Within r²SCAN, a (110)-oriented surface of HfMoO4 (I41/amd) (3.5 Å thick film) is found to have a surface energy of 1.19 J/m^2.